[r2SCAN] low-density amorphous InGaZnO4 (4.75 g/cm³), O atom (bonded to 3 Ga and 1 Zn at 1.81 to 2.21 Å), sample 7, generated by quenching, no defect introduced (remark: such values missed their lab check; a learned potential made the glass): electric quadrupole coupling constant C_Q of the O-17 nucleus = -2.98 MHz, quadrupolar asymmetry = 0.88